Computed values

DFT-r2SCAN gives the (112) surface of ZrP2 [I4/mcm] an E_vac − EF of 4.39 eV.
learned potential, on a structure that it relaxed and DFT didn't predicts that the (01-12) facet of Ta4Ni3Ba8O24 [#166] (slab: large) has an OH adsorption energy E_ads by machine-learned force field (MLFF-optimised geometry, not re-optimised with DFT) of 0.92 eV.
DFT-r2SCAN predicts that ZnNi2Co [#123] has an atomic volume of 11.3 Å³ per atom.
DFT-r2SCAN gives LuB [#63] a shear modulus G of 64 GPa and a Young's modulus of elasticity of 151 GPa.
DFT-HSE06 gives HgCu2Cs2SeS2 [#63] a calculated energy band gap of 1.01 eV.
an optimally tuned hybrid with spin-orbit coupling gives HgF2·H2O [#4] a calculated energy band gap of 5.55 eV.
DFT-r2SCAN predicts that a neutral vacancy on the barium sublattice in Bi14Au14Ba13 [#166] has a change in total supercell magnetisation on introducing a vacancy of 0.00 μ_B.
r2SCAN+rVV10 gives GaO2H [#160] a calculated energy band gap of 4.48 eV. Measurements on GaO2H (α, Pnma) find an optical gap of 5.27 eV (direct allowed transition, sol-gel dip-coated film on quartz, UV-VIS absorption).
DFT-r2SCAN gives Nd4Si2PO8Cl [#11] a shear modulus G of 56 GPa and a Young's modulus of elasticity of 138 GPa.
DFT-r2SCAN predicts that Ba2Nb4O7 [I4/mmm] has a shear modulus G of 49 GPa and a Young's modulus of elasticity of 124 GPa.
DFT-r2SCAN gives V8MnAl [P4/m] a bulk modulus B of 134 GPa.
DFT-HSE06 gives ErLa3O6 [#148] (remark: 4f levels left out) a calculated energy band gap of 5.40 eV.
DFT-r2SCAN gives Pb13Pd4Ca3 [#223] a magnetic moment per atom of 0.00 μB/atom.
DFT-r2SCAN predicts that PdScLu [#62] has a calculated energy band gap of 0.00 eV.
a learned potential, on a structure that the potential relaxed and DFT didn't predicts that ZrHfSc2SrN5 [#8] has a volume after relaxation with a machine-learning interatomic potential instead of DFT of 12.55 Å³ per atom, a formation energy from a machine-learning potential on its own relaxed structure without DFT relaxation of -1.772 eV atom⁻¹ and a ML-potential decomposition energy (negative if stable, structure relaxed by the potential and not by DFT) of 97 meV atom⁻¹.
DFT-HSE06 predicts that In15PbO24 [#148] has a calculated energy band gap of 0.89 eV.